DFT results

PuCCl (space group C2/m, no. 12) by r2SCAN+rVV10 -> electronic DOS at the Fermi energy 0.18 per eV per atom
vanadium manganese germanide (VMn₆Ge) (space group P4/mmm, no. 123) by r2SCAN -> electronic DOS at the Fermi energy 0.72 per eV per atom
La2Pt3InGa4 (space group P-4m2) by r2SCAN -> electronic DOS at the Fermi energy 0.49 per eV per atom
V-Pd-Al compound VPd₁₄Al (space group P4/mmm, no. 123) by r2SCAN -> electronic DOS at the Fermi energy 1.08 per eV per atom
Nb-Pd-Zn compound NbPd₁₅Zn₄ (space group P4/mmm, no. 123) by r2SCAN -> electronic DOS at the Fermi energy 0.89 per eV per atom
La2GaAl (space group P4/mmm) by r2SCAN -> electronic DOS at the Fermi energy 0.34 per eV per atom
potassium thallium chloride (K₄Tl₃Cl₈) (space group C2/m, no. 12) by r2SCAN+rVV10 -> electronic DOS at the Fermi energy 0.50 per eV per atom
Zn₂CuPt₂CoTi₂ (space group P4̄m2, no. 115) by r2SCAN -> electronic DOS at the Fermi energy 0.49 per eV per atom
BaSrMg2Ge2 (space group P4mm) by r2SCAN -> electronic DOS at the Fermi energy 0.051 per eV per atom
manganese nickel arsenide (MnNi₁₄As) (space group P4/mmm, no. 123) by r2SCAN -> electronic DOS at the Fermi energy 1.20 per eV per atom
L21 InAu₂Gd by r2SCAN -> electronic DOS at the Fermi energy 0.41 per eV per atom
La-Ir-In compound La₈IrIn₃ (space group P6₃mc, no. 186) by r2SCAN -> electronic DOS at the Fermi energy 0.38 per eV per atom
cerium actinium chromium oxide (CeAc₂CrO₆) (space group Fm3̄m, no. 225) by r2SCAN+U -> electronic DOS at the Fermi energy 0.17 per eV per atom
Ru-Rh compound Ru₅Rh (space group Cm, no. 8) by r2SCAN -> electronic DOS at the Fermi energy 0.82 per eV per atom
Ca-Cu-Au-Sn compound Ca₂Cu₃AuSn₄ (space group P4̄m2, no. 115) by r2SCAN -> electronic DOS at the Fermi energy 0.35 per eV per atom
barium gold nitride (Ba₃AuN) (space group P2₁/m, no. 11) by r2SCAN+rVV10 -> electronic DOS at the Fermi energy 0.50 per eV per atom